Q: What does DLPNO-CCSD(T)/CBS//B3LYP-D4 plus ωB97M-V/SMD solvation give for cleavage of the Si–O bond in Si(OSiH₃)₂(CH₃)-OSiH₃, a molecular model of low-k organosilicate glass, by the OH⁻ ion in water (microsolvated by 3 extra waters, 1 mol/L etchant, associative route) (remark: this method missed its lab check)?
A: The ΔGRC relative to isolated reactants (T = 25 °C) is 45.6 kJ/mol, the G(TS1) − G(separated reactants) for Si–O formation at 25 °C is 64.3 kJ/mol, the relative Gibbs energy of the intermediate adduct (25 °C, separated reactants taken as zero) is 28.0 kJ/mol, the ΔG(isolated reactants → transition state 2) for cleavage of the Si–O bond at 25 °C is 46.2 kJ/mol and the ΔG of the product complex vs. separated reactants (25 °C) is -1.6 kJ/mol.

Task: estimate the PBE0-D3(BJ)/SMD//B3LYP-D4 result for the aqueous reaction of HF with NbO(OH)₂-NHNbO(OH)₂ (a model cluster for the oxidised surface of niobium nitride) that breaks the Nb–N bond (3 extra explicit H2O, [etchant] = 1 M, incoming ligand coordinates to the metal first) (remark: this method missed its lab check; includes the metal's uptake of water; the metal may hold too few waters; forms with a further bridge, which can be much lower, were left out).
Answer: ΔGRC relative to isolated reactants (T = 25 °C) -33.6 kJ/mol, Gibbs energy with respect to the infinitely separated reactants of the intermediate with the bond intact and a new group other than water coordinated to the metal at 25 °C -74.9 kJ/mol, Gibbs free energy of TS2 (Nb–N bond cleavage with H transfer) relative to the separated reactants at 25 °C -40.6 kJ/mol and ΔG of the product complex vs. separated reactants (25 °C) -112.8 kJ/mol

Q: What does ωB97M-V/C-PCM//B3LYP-D4 give for the aqueous cleavage of the Ge-H bond of GeH(SiH3)2-H (a cluster model of SiGe) by HF2⁻ (3 further explicit waters, etchant at 1 mol/L, direct path with no adduct) (remark: this method missed its lab check)?
A: The ΔGRC relative to isolated reactants (T = 25 °C) is 32.8 kJ/mol, the Gibbs energy of the transition state relative to the separated reactants (2 Ge-F bonds form, Ge-H breaks and H transfer, 25 °C) is 139.7 kJ/mol and the ΔG of the product complex vs. separated reactants (25 °C) is 26.5 kJ/mol.

Task: estimate the ωB97M-V/C-PCM//B3LYP-D4 result for the aqueous cleavage of the Si-O bond of SiF3-OAs(OH)2 (a cluster model of arsenic-doped oxide) by F⁻ (microsolvated by 3 extra waters, 1 mol/L etchant, associative route) (remark: this method missed its lab check).
Answer: ΔGRC relative to isolated reactants (T = 25 °C) 9.6 kJ/mol, G(TS1) − G(separated reactants) for Si–F formation at 25 °C 11.8 kJ/mol, relative Gibbs energy of intermediate 1 (adduct, 25 °C, separated reactants = 0) -47.0 kJ/mol, free energy of the second transition state (formation of the Si–O bond) relative to the isolated reactants at 25 °C -21.5 kJ/mol, relative Gibbs energy of the adduct INT2 (25 °C, separated reactants as zero) -38.8 kJ/mol and Gibbs free energy of TS3 (3 H transfers) relative to the separated reactants at 25 °C -0.8 kJ/mol

Q: What does LC-ωPBE-D3(BJ)/SMD//B3LYP-D4 give for the cleavage of the Ga–O bond by aqueous OH⁻ in the Ga(OH)F(H₂O)-OGa(OH)₂(H₂O) cluster model of Ga₂O₃ (hydrolytic pathway, 1 M etchant, 3 added explicit waters) (remark: this method missed its lab check; includes the metal's uptake of water; the metal may hold too few waters; forms with a further bridge, which can be much lower, were left out)?
A: The ΔGRC relative to isolated reactants (T = 25 °C) is -51.7 kJ/mol, the Gibbs energy of activation Δ‡G from separated reactants (gallium–oxygen bond cleavage, T = 25 °C) is -26.2 kJ/mol and the ΔG of the product complex vs. separated reactants (25 °C) is -37.6 kJ/mol.

Q: What does ωB97M-V/C-PCM//B3LYP-D4 give for Si-C cleavage by F⁻(aq) in Si(CH₂SiH₃)₂(OH)-CH₂SiH₃ (cluster model for SiC or SiCO) (microsolvated by 3 extra waters, 1 mol/L etchant, associative route) (remark: this method missed its lab check)?
A: The ΔGRC relative to isolated reactants (T = 25 °C) is 22.7 kJ/mol, the relative Gibbs energy of the intermediate adduct (25 °C, separated reactants taken as zero) is 59.9 kJ/mol, the ΔG‡(TS2) with respect to the separated reactants for Si–C scission with H transfer at 25 °C is 138.3 kJ/mol and the ΔG of the product complex vs. separated reactants (25 °C) is -48.1 kJ/mol.

Q: What does ωB97M-V/C-PCM//B3LYP-D4 give for aqueous-phase silicon–nitrogen bond hydrolysis assisted by H₃PO₄ in silicon nitride modeled as the Si(NH₂)₂(OH)-NH₂ cluster (microsolvated by 3 extra waters, 1 mol/L etchant, associative route) (remark: this method missed its lab check)?
A: The ΔGRC relative to isolated reactants (T = 25 °C) is -5.7 kJ/mol, the G(TS1) − G(separated reactants) for Si–O formation at 25 °C is 12.9 kJ/mol, the relative Gibbs energy of intermediate 1 (adduct, 25 °C, separated reactants = 0) is -5.3 kJ/mol, the relative Gibbs energy of the adduct INT2 (25 °C, separated reactants as zero) is -55.9 kJ/mol, the free energy at 25 °C of the third activated complex (cleavage of the Si-N bond) with the separated reactants taken as zero is -36.0 kJ/mol and the ΔG of the product complex vs. separated reactants (25 °C) is -91.3 kJ/mol.

Q: What does PBE0-D3(BJ)/SMD//B3LYP-D4 give for the oxidation of the Si-H bond in the SiGeSn cluster model Si(SiH₃)(SnH₃)(OH)-H by aqueous peracetic acid (1 M etchant, +3 explicit H2O, multi-step oxidation) (remark: this method missed its lab check)?
A: The ΔGRC relative to isolated reactants (T = 25 °C) is 13.4 kJ/mol, the ΔG‡(TS1) relative to separated reactants (Si–O formation + 2 H transfers, 25 °C) is 63.4 kJ/mol, the relative Gibbs energy of the intermediate adduct (25 °C, separated reactants taken as zero) is 60.3 kJ/mol, the Gibbs free energy of TS2 (H–O formation, Si–H and O–O cleavage, H transfer) relative to the separated reactants at 25 °C is 92.4 kJ/mol and the ΔG of the product complex vs. separated reactants (25 °C) is -417.4 kJ/mol.

Q: What does r2SCAN-D4/SMD//B3LYP-D4 give for the aqueous cleavage of the Si-H bond of Si(OSiH3)3-H (a cluster model of silicon's native oxide) by water (helped by ethylenediamine) (microsolvated by 3 extra waters, 1 mol/L etchant, associative route) (remark: this method missed its lab check)?
A: The ΔGRC relative to isolated reactants (T = 25 °C) is 30.0 kJ/mol, the ΔG at 25 °C from the separated reactants to the first transition state (Si–O bond formation with hydrogen transfer) is 45.4 kJ/mol, the relative Gibbs energy of the intermediate adduct (25 °C, separated reactants taken as zero) is 22.7 kJ/mol, the free energy of the second transition state (Si–H bond breaking with 2 hydrogen transfers) with respect to the isolated reactants at 25 °C is 44.6 kJ/mol and the ΔG of the product complex vs. separated reactants (25 °C) is -85.3 kJ/mol.

Task: estimate the r2SCAN-D4/SMD//B3LYP-D4 result for the aqueous cleavage of the Si-N bond of Si(NH2)3-NHSiH3 (a cluster model of silicon nitride) by water (helped by acetic acid) (3 further explicit waters, etchant at 1 mol/L, associative path) (remark: this method missed its lab check).
Answer: ΔGRC relative to isolated reactants (T = 25 °C) -4.9 kJ/mol, G(TS1) − G(separated reactants) for Si–O formation at 25 °C 20.7 kJ/mol, relative Gibbs energy of intermediate 1 (adduct, 25 °C, separated reactants = 0) -11.1 kJ/mol, relative Gibbs energy of the adduct INT2 (25 °C, separated reactants as zero) -14.4 kJ/mol, ΔG‡ for H transfer via TS3 measured from the separated reactants at 25 °C -2.1 kJ/mol and ΔG(INT3, adduct) vs. separated reactants at 25 °C -37.1 kJ/mol

Task: estimate the ωB97M-V/SMD//B3LYP-D4 result for NH₃-assisted hydrolysis of the Si–O bond in the SiO₂ cluster model Si(OSiH₃)₂F-OSiH₃ in aqueous solution (microsolvated by 3 extra waters, 1 mol/L etchant, associative route) (remark: this method missed its lab check).
Answer: ΔGRC relative to isolated reactants (T = 25 °C) 29.0 kJ/mol, ΔG at 25 °C from the separated reactants to the first transition state (Si–O bond formation with hydrogen transfer) 54.2 kJ/mol, relative Gibbs energy of intermediate 1 (adduct, 25 °C, separated reactants = 0) 8.8 kJ/mol, relative Gibbs energy of the adduct INT2 (25 °C, separated reactants as zero) 55.5 kJ/mol, ΔG(INT3, adduct) vs. separated reactants at 25 °C 54.8 kJ/mol and ΔG of the product complex vs. separated reactants (25 °C) 15.1 kJ/mol

Task: estimate the r2SCAN-D4/SMD//B3LYP-D4 result for the H₂O₂-induced oxidation in water of the Ga–As linkage in a Ga(OH)₂(H₂O)–AsH₂ cluster representing GaAs (1 M etchant, +2 explicit H2O, multi-step oxidation) (remark: this method missed its lab check; includes the metal's uptake of water; the metal may hold too few waters).
Answer: ΔGRC relative to isolated reactants (T = 25 °C) -12.6 kJ/mol, Gibbs energy of the first transition state relative to the separated reactants (As-O forms, O-O breaks and 2 H transfers, 25 °C) 47.7 kJ/mol, Gibbs energy of the intermediate relative to the separated reactants (with the bond whole and no new group other than water on the metal after the oxidant has split, 25 °C) -284.2 kJ/mol, Gibbs energy of the second transition state relative to the separated reactants (Ga-O forms and Ga-As breaks, 25 °C) -268.2 kJ/mol and ΔG of the product complex vs. separated reactants (25 °C) -316.1 kJ/mol

Q: What does ωB97M-V/SMD//B3LYP-D4 give for the H₂O₂-induced oxidation in water of the Ga–N linkage in a GaCl₂(H₂O)–NH₂ cluster representing GaN (1 M etchant, +3 explicit H2O, multi-step oxidation) (remark: this method missed its lab check; includes the metal's uptake of water; the metal may hold too few waters)?
A: The ΔGRC relative to isolated reactants (T = 25 °C) is 18.1 kJ/mol, the ΔG‡(TS1) relative to separated reactants (Ga–O formation + 3 H transfers, 25 °C) is 63.5 kJ/mol, the Gibbs energy with respect to the infinitely separated reactants of the intermediate with the bond intact and a new group other than water coordinated to the metal at 25 °C is 25.1 kJ/mol and the ΔG of the product complex vs. separated reactants (25 °C) is -75.0 kJ/mol.

Q: What does ωB97M-V/SMD//B3LYP-D4 give for the aqueous cleavage of the W-O bond of WO2(OH)-OWO2OH (a cluster model of WO3) by H2SO4 (3 further explicit waters, etchant at 1 mol/L, its parts already together, a path on which the metal first binds the new group) (remark: this method missed its lab check; includes the metal's uptake of water; the metal may hold too few waters; forms with a further bridge, which can be much lower, were left out)?
A: The ΔGRC relative to isolated reactants (T = 25 °C) is 0.1 kJ/mol, the G(TS1) − G(separated reactants) for W–O formation at 25 °C is 11.7 kJ/mol, the Gibbs free energy at 25 °C of intermediate Int1 (after the metal binds a new ligand other than water, before bond cleavage) referenced to the infinitely separated reactants is -25.0 kJ/mol, the free energy of the second transition state (formation of the W–O bond) relative to the isolated reactants at 25 °C is -1.1 kJ/mol, the second-intermediate free energy referenced to the free reactants (bond not yet broken, entering group other than water bonded to the metal, 25 °C) is -15.8 kJ/mol and the free energy at 25 °C of the third activated complex (cleavage of the W-O bond) with the separated reactants taken as zero is 25.0 kJ/mol.

Task: estimate the ωB97M-V/C-PCM//B3LYP-D4 result for the cleavage of the In–N bond by aqueous OH⁻ in the In(OH)₂(H₂O)-NHIn(OH)₂(H₂O) cluster model of InN (hydrolytic pathway, 1 M etchant, 3 added explicit waters) (remark: this method missed its lab check; includes the metal's uptake of water; the metal may hold too few waters; forms with a further bridge, which can be much lower, were left out).
Answer: ΔGRC relative to isolated reactants (T = 25 °C) -65.0 kJ/mol, Gibbs energy of activation Δ‡G from separated reactants (indium–nitrogen bond cleavage, T = 25 °C) -14.3 kJ/mol and ΔG of the product complex vs. separated reactants (25 °C) -70.0 kJ/mol

Q: What does ωB97M-V/C-PCM//B3LYP-D4 give for aqueous-phase scission of the germanium–silicon bond in GeH(SiH₃)(OH)-SiH₃ (a molecular model for SiGe) by the F⁻ ion (direct reaction in 1 M etchant without forming an adduct, 3 extra explicit solvent waters) (remark: this method missed its lab check)?
A: The ΔGRC relative to isolated reactants (T = 25 °C) is 24.9 kJ/mol, the Gibbs free energy change from the separated reactants to the bond-cleaved intermediate bearing a new group on the central atom at 25 °C is 126.5 kJ/mol, the G_rel of the 2nd TS (H transfer, 25 °C, reference: reactants at infinite separation) is 129.6 kJ/mol and the ΔG of the product complex vs. separated reactants (25 °C) is 15.1 kJ/mol.

Q: What does LC-ωPBE-D3(BJ)/SMD//B3LYP-D4 give for Si-C cleavage by F⁻(aq) in Si(CH₂SiH₃)F₂-CH₂SiH₃ (cluster model for SiC or SiCO) (microsolvated by 3 extra waters, 1 mol/L etchant, associative route) (remark: this method missed its lab check)?
A: The ΔGRC relative to isolated reactants (T = 25 °C) is 34.6 kJ/mol, the G(TS1) − G(separated reactants) for Si–F formation at 25 °C is 42.0 kJ/mol, the relative Gibbs energy of the intermediate adduct (25 °C, separated reactants taken as zero) is 27.7 kJ/mol, the Gibbs energy of the second transition state relative to the separated reactants (Si-O forms, Si-C breaks and H transfer, 25 °C) is 174.8 kJ/mol and the ΔG of the product complex vs. separated reactants (25 °C) is -63.5 kJ/mol.

Q: What does r2SCAN-D4/SMD//B3LYP-D4 give for the attack of H₂SO₄(aq) that breaks the Si–N bond of Si(NH₂)₃-NHSiH₃ (a cluster representing silicon nitride) (microsolvated by 3 additional H2O, c(preassociated etchant) = 1 mol/L, associative path) (remark: this method missed its lab check)?
A: The ΔGRC relative to isolated reactants (T = 25 °C) is -42.7 kJ/mol, the G(TS1) − G(separated reactants) for Si–O formation at 25 °C is -34.5 kJ/mol, the relative Gibbs energy of intermediate 1 (adduct, 25 °C, separated reactants = 0) is -54.2 kJ/mol, the relative Gibbs energy of the adduct INT2 (25 °C, separated reactants as zero) is -104.1 kJ/mol, the ΔG‡ for H transfer via TS3 measured from the separated reactants at 25 °C is -105.7 kJ/mol and the ΔG(INT3, adduct) vs. separated reactants at 25 °C is -107.9 kJ/mol.

Task: estimate the r2SCAN-D4/SMD//B3LYP-D4 result for aqueous-phase Si–N bond cleavage by H2O in the silicon nitride model cluster Si(NH₂)₃-NHSi(OH)₃ (pure water, 3 explicit water molecules added, via the associative pathway) (remark: this method missed its lab check).
Answer: ΔGRC relative to isolated reactants (T = 25 °C) -3.3 kJ/mol, ΔG at 25 °C from the separated reactants to the first transition state (Si–O bond formation with hydrogen transfer) 39.5 kJ/mol, relative Gibbs energy of intermediate 1 (adduct, 25 °C, separated reactants = 0) -15.7 kJ/mol, G_rel of the 2nd TS (H transfer, 25 °C, reference: reactants at infinite separation) 12.5 kJ/mol, relative Gibbs energy of the adduct INT2 (25 °C, separated reactants as zero) -19.8 kJ/mol and ΔG(INT3, adduct) vs. separated reactants at 25 °C -0.8 kJ/mol

Task: estimate the LC-ωPBE-D3(BJ)/SMD//B3LYP-D4 result for the reaction of H₃O⁺(aq) with the SiGe model cluster GeH₂(SiH₃)-SiH₃ that hydrolyzes the Ge–Si bond (direct reaction in 1 M etchant without forming an adduct, 3 extra explicit solvent waters) (remark: this method missed its lab check).
Answer: ΔGRC relative to isolated reactants (T = 25 °C) 34.4 kJ/mol, Gibbs free energy of the transition state (Ge–O formation, Ge–Si cleavage, 2 H transfers) relative to the separated reactants at 25 °C 210.9 kJ/mol and ΔG of the product complex vs. separated reactants (25 °C) 42.0 kJ/mol

Task: estimate the PBE0-D3(BJ)/SMD//B3LYP-D4 result for HF₂⁻-induced Si–Si bond breaking in water at SiH-Si underneath the dimer of the H-passivated Si9 cage mimicking Si(100) (direct reaction in 1 M etchant without forming an adduct, 3 extra explicit solvent waters) (remark: this method missed its lab check).
Answer: ΔGRC relative to isolated reactants (T = 25 °C) 32.3 kJ/mol, ΔG‡ of the first step (concerted Si–F formation and Si–Si cleavage) measured from the separated reactants at 25 °C 118.0 kJ/mol, Gibbs free energy change from the separated reactants to the bond-cleaved intermediate bearing a new group on the central atom at 25 °C 94.5 kJ/mol, Gibbs free energy of TS2 (2 H transfers) relative to the separated reactants at 25 °C 111.0 kJ/mol and ΔG of the product complex vs. separated reactants (25 °C) -16.0 kJ/mol

Task: estimate the LC-ωPBE-D3(BJ)/SMD//B3LYP-D4 result for aqueous Ga-N scission with HBr as the etching species (Ga(OH)₂(H₂O)-NH₂ cluster for GaN) (explicit solvation by 3 extra waters, 1 molar etchant in preassociated form, bond from metal to entering group formed first) (remark: this method missed its lab check; includes the metal's uptake of water; the metal may hold too few waters).
Answer: ΔGRC relative to isolated reactants (T = 25 °C) -16.7 kJ/mol, G(TS1) − G(separated reactants) for Ga–Br formation at 25 °C -8.9 kJ/mol, Gibbs energy with respect to the infinitely separated reactants of the intermediate with the bond intact and a new group other than water coordinated to the metal at 25 °C -23.9 kJ/mol, ΔG(isolated reactants → transition state 2) for cleavage of the Ga–N bond at 25 °C 19.9 kJ/mol and ΔG of the product complex vs. separated reactants (25 °C) -27.9 kJ/mol

Q: What does ωB97M-V/SMD//B3LYP-D4 give for aqueous-phase Si–N bond cleavage by H2O, aided by F⁻, in the SiN_x model cluster Si(NH₂)₂(OH)-NHSiH₃ (microsolvated by 3 extra waters, 1 mol/L etchant, associative route) (remark: this method missed its lab check)?
A: The ΔGRC relative to isolated reactants (T = 25 °C) is 14.7 kJ/mol, the G(TS1) − G(separated reactants) for Si–O formation at 25 °C is 75.6 kJ/mol, the relative Gibbs energy of intermediate 1 (adduct, 25 °C, separated reactants = 0) is 61.9 kJ/mol, the Gibbs free energy of TS2 (2 H transfers) relative to the separated reactants at 25 °C is 64.0 kJ/mol, the relative Gibbs energy of the adduct INT2 (25 °C, separated reactants as zero) is 1.9 kJ/mol and the ΔG(INT3, adduct) vs. separated reactants at 25 °C is 56.5 kJ/mol.

Task: estimate the PBE0-D3(BJ)/SMD//B3LYP-D4 result for the aqueous cleavage of the Si-F bond of Si(OH)3-F by water (helped by NH4⁺) (microsolvated by 3 extra waters, 1 mol/L etchant, associative route) (remark: this method missed its lab check).
Answer: ΔGRC relative to isolated reactants (T = 25 °C) 8.7 kJ/mol, G(TS1) − G(separated reactants) for Si–O formation at 25 °C 44.8 kJ/mol, relative Gibbs energy of intermediate 1 (adduct, 25 °C, separated reactants = 0) 39.1 kJ/mol, relative Gibbs energy of the adduct INT2 (25 °C, separated reactants as zero) 44.3 kJ/mol, TS3 free energy relative to infinitely separated reactants (Si–F scission with 2 H transfers, T = 25 °C) 72.1 kJ/mol and ΔG of the product complex vs. separated reactants (25 °C) 27.8 kJ/mol

Q: What does ωB97M-V/C-PCM//B3LYP-D4 give for the aqueous cleavage of the Ge-Ge bond of GeH2(GeH3)-GeH3 (a cluster model of germanium) by water (helped by H3PO4) (3 further explicit waters, etchant at 1 mol/L, direct path with no adduct) (remark: this method missed its lab check)?
A: The ΔGRC relative to isolated reactants (T = 25 °C) is 41.9 kJ/mol, the ΔG‡ of the first step (concerted Ge–O formation and Ge–Ge cleavage) measured from the separated reactants at 25 °C is 190.7 kJ/mol, the Gibbs free energy change from the separated reactants to the bond-cleaved intermediate bearing a new group on the central atom at 25 °C is 172.9 kJ/mol and the ΔG of the product complex vs. separated reactants (25 °C) is 62.2 kJ/mol.

Q: What does ωB97M-V/SMD//B3LYP-D4 give for Si-O bond breaking by F⁻ in the water-solvated Si(CH₃)(OH)₂-OSiH₃ cluster model of a low-dielectric-constant organosilicate (microsolvated by 3 extra waters, 1 mol/L etchant, associative route) (remark: this method missed its lab check)?
A: The ΔGRC relative to isolated reactants (T = 25 °C) is 19.3 kJ/mol, the G(TS1) − G(separated reactants) for Si–F formation at 25 °C is 58.7 kJ/mol, the relative Gibbs energy of the intermediate adduct (25 °C, separated reactants taken as zero) is 41.8 kJ/mol, the ΔG(isolated reactants → transition state 2) for cleavage of the Si–O bond at 25 °C is 64.0 kJ/mol and the ΔG of the product complex vs. separated reactants (25 °C) is 34.3 kJ/mol.

Task: estimate the r2SCAN-D4/SMD//B3LYP-D4 result for aqueous In-As scission with HBr as the etching species (In(OH)₂(H₂O)-AsH₂ cluster for InAs) (explicit solvation by 3 extra waters, 1 molar etchant in preassociated form, bond from metal to entering group formed first) (remark: this method missed its lab check; includes the metal's uptake of water; the metal may hold too few waters).
Answer: ΔGRC relative to isolated reactants (T = 25 °C) -55.8 kJ/mol, G(TS1) − G(separated reactants) for In–Br formation at 25 °C -37.5 kJ/mol, Gibbs free energy at 25 °C of intermediate Int1 (after the metal binds a new ligand other than water, before bond cleavage) referenced to the infinitely separated reactants -75.8 kJ/mol, Gibbs free energy of TS2 (3 H transfers) relative to the separated reactants at 25 °C 14.4 kJ/mol, second-intermediate free energy referenced to the free reactants (bond not yet broken, entering group other than water bonded to the metal, 25 °C) -18.8 kJ/mol and free energy at 25 °C of the third activated complex (cleavage of the In-As bond) with the separated reactants taken as zero -7.3 kJ/mol

Task: estimate the ωB97M-V/C-PCM//B3LYP-D4 result for silicon-germanium bond oxidation by an aqueous etchant of H₂O₂ plus HCl in the Si(GeH₃)(OH)₂-GeH₃ cluster used to model SiGe (3 additional explicit water molecules, 1 M preassociated etchant, stepwise oxidation) (remark: this method missed its lab check).
Answer: ΔGRC relative to isolated reactants (T = 25 °C) 12.9 kJ/mol, ΔG at 25 °C from the separated reactants to the first transition state (Si–O bond formation with hydrogen transfer) 56.9 kJ/mol, relative Gibbs energy of the intermediate adduct (25 °C, separated reactants taken as zero) 46.3 kJ/mol, Gibbs free energy of TS2 (Ge–O bond formation, Si–Ge and O–O bond cleavage, H transfer) relative to the separated reactants at 25 °C 95.1 kJ/mol and ΔG of the product complex vs. separated reactants (25 °C) -470.0 kJ/mol

Task: estimate the LC-ωPBE-D3(BJ)/SMD//B3LYP-D4 result for the aqueous cleavage of the Si-H bond of Si(SiH3)3-H (a cluster model of silicon) by NH3 (3 further explicit waters, etchant at 1 mol/L, direct path with no adduct) (remark: this method missed its lab check).
Answer: ΔGRC relative to isolated reactants (T = 25 °C) 30.6 kJ/mol, Gibbs free energy change from the isolated reactants to the first transition state, where the silicon–nitrogen bond forms and the silicon–hydrogen bond breaks, at 25 °C 159.7 kJ/mol, Gibbs free energy change from the separated reactants to the bond-cleaved intermediate bearing a new group on the central atom at 25 °C 155.4 kJ/mol and ΔG of the product complex vs. separated reactants (25 °C) 25.0 kJ/mol

Task: estimate the ωB97M-V/SMD//B3LYP-D4 result for the cleavage of the Ti–O bond by aqueous HF₂⁻ in the TiF₃-OTi(OH)₃ cluster model of TiO₂ (3 extra explicit H2O, [etchant] = 1 M, incoming ligand coordinates to the metal first) (remark: this method missed its lab check; includes the metal's uptake of water; the metal may hold too few waters; forms with a further bridge, which can be much lower, were left out).
Answer: ΔGRC relative to isolated reactants (T = 25 °C) -29.0 kJ/mol, ΔG at 25 °C from the separated reactants to the first transition state (Ti–F bond formation with hydrogen transfer) -5.0 kJ/mol, Gibbs free energy at 25 °C of intermediate Int1 (after the metal binds a new ligand other than water, before bond cleavage) referenced to the infinitely separated reactants -47.4 kJ/mol, relative Gibbs energy of TS2 (Ti-F formation and H transfer, 25 °C, separated reactants = 0) -30.3 kJ/mol, second-intermediate free energy referenced to the free reactants (bond not yet broken, entering group other than water bonded to the metal, 25 °C) -67.7 kJ/mol and ΔG‡ for H transfer via TS3 measured from the separated reactants at 25 °C -61.4 kJ/mol

Q: What does ωB97M-V/C-PCM//B3LYP-D4 give for Ge–Ge bond scission by HF₂⁻ in water for the germanium model cluster GeH(OH)₂–GeH₃ (microsolvated by 3 extra waters, 1 mol/L etchant, associative route) (remark: this method missed its lab check)?
A: The ΔGRC relative to isolated reactants (T = 25 °C) is 17.1 kJ/mol, the G(TS1) − G(separated reactants) for Ge–F formation at 25 °C is 46.8 kJ/mol, the relative Gibbs energy of intermediate 1 (adduct, 25 °C, separated reactants = 0) is 32.3 kJ/mol, the free energy of the second transition state (Ge–Ge bond breaking) with respect to the isolated reactants at 25 °C is 110.5 kJ/mol, the ΔG of the second intermediate vs. separated reactants (bond broken, new group bound to the center, 25 °C) is 108.4 kJ/mol and the Gibbs free energy of TS3 (2 H transfers) relative to the separated reactants at 25 °C is 112.8 kJ/mol.

Task: estimate the PBE0-D3(BJ)/SMD//B3LYP-D4 result for the cleavage of the Ge–Si bond by aqueous OH⁻ in the Ge(SiH₃)₂(OH)-SiH₃ cluster model of SiGe (direct reaction in 1 M etchant without forming an adduct, 3 extra explicit solvent waters) (remark: this method missed its lab check).
Answer: ΔGRC relative to isolated reactants (T = 25 °C) 4.6 kJ/mol, Gibbs free energy change from the separated reactants to the bond-cleaved intermediate bearing a new group on the central atom at 25 °C 81.3 kJ/mol, G_rel of the 2nd TS (H transfer, 25 °C, reference: reactants at infinite separation) 86.3 kJ/mol and ΔG of the product complex vs. separated reactants (25 °C) 20.9 kJ/mol